DFT results

Formula, System, Method, Remark, Result
amorphous ZnSnO3, "reaction Zn-O + H2O → Zn-OH + H-O of one molecule with one Zn-O bond, at one 2 Å bond picked for a low transition state, with the attacked Zn bonded to 4 O, and the leaving O to 2 Zn and 1 Sn at angles of 97° and 125° to the bond", r2SCAN on r2SCAN+rVV10 geometries, "barely checked against measurements; a learned potential made the glass; other bonds change too; probably about 0.2 eV too low, to judge by coupled cluster on molecules; the search is unsure in glasses with a metal; includes the molecule's move from another atom, where it may react more easily", energy barrier relative to the most stable pre-reaction complex at the bond 0.49 eV
"otherwise hydrogen-covered, 2×1-reconstructed (001) surface of silicon", "reaction GeCl3* + H* → GeCl2* + HCl(g) (elimination from an adsorbed fragment; the group's Cl leaves with the other site's H) at neighbouring atoms of two dimers in one row (Ge-GeCl3 and Ge-H), 2.36 nm² cell", rev-vdW-DF2//r2SCAN+rVV10, not checked against measurements; its electronic state is in doubt, reaction barrier 1.82 eV
"hydroxylated α-cristobalite SiO2(101) (single silanols, 4.9 OH/nm²)", "reaction O-H* + O-Ta(NMe2)4* → (O)2Ta(NMe2)3* + HNMe2 (later ligand exchange; following O-H* + Ta(NMe2)5 → O-Ta(NMe2)4* + HNMe2; the grafted Ta is bonded to one O of the surface), 1.63 nm² cell", rev-vdW-DF2//r2SCAN+rVV10, r2SCAN+rVV10 missed its lab check on barriers, "activation energy from an intermediate 0.31 eV; reverse barrier from the adsorbed products 0.99 eV; overall activation energy (maximum energy increase from any state to any later state, including desorption) 0.49 eV"
InN(0001) with H background coverage around the reaction site, "reaction GeH4(g) + NH2* → NH(GeH3)* + H2(g) (exchange with a surface group; the two bonds swap partners) at a surface In atom, H on three top atoms in four, a neighbouring In bears H, 1.30 nm² cell", ωB97M-V//r2SCAN+rVV10, not checked against measurements; a lower path may exist; the saddle may be that of another motion; the surface rearranged as it relaxed, "activation barrier relative to an intermediate 1.51 eV; energy of the transition state above the separated reactants 0.51 eV; Ea,rev (from an intermediate) 1.29 eV"